gaseous GaH(NMe2)2, name: bis(dimethylamido)hydridogallium
functional: CCSD(T)//ωB97X-D3(BJ)
ionization energy without geometry relaxation: 7.73 eV

gaseous Se(NH2)(NEt2), name: amido(diethylamido)selenium
functional: PBE0-D3(BJ)//ωB97X-D3(BJ)
remark: not checked against measurements
ionization energy without geometry relaxation: 8.30 eV

gaseous MoF5(NiPr2), name: (diisopropylamido)pentafluoromolybdenum
functional: r²SCAN-D4//ωB97X-D3(BJ)
remark: not checked against measurements
ionization energy without geometry relaxation: 9.52 eV
EA (vertical): 2.46 eV
adiabatic electron affinity E_ea: 3.00 eV
first VDE of the corresponding monoanion: 3.16 eV

gaseous PH2(hmds), name: (bis(trimethylsilyl)amino)phosphine
functional: ωB97M-V//ωB97X-D3(BJ)
remark: not checked against measurements
ionization energy without geometry relaxation: 8.80 eV
ionization energy (adiabatic): 7.55 eV